Calculated properties

[PBEsol on rescaled r²SCAN geometries] cubic germanium (Ge) (No. 227), brittle cleavage along a (111) sheet of Sn solutes occupying Ge lattice sites, 1.79 Sn per nm² or 1 per 4 primitive cells of the plane, neutral cell, cut between atomic planes 2.46 Å apart (remark: not checked against measurements): change in rigid work of separation per Sn atom relative to the pure crystal = -0.21 eV, ideal cleavage strength (rigid separation, estimated at the opening where the r2SCAN stress peaks) = 15.4 GPa, relative shift of the maximum traction from the pure-crystal value, estimated at the opening of maximum traction in r2SCAN = -2.7 %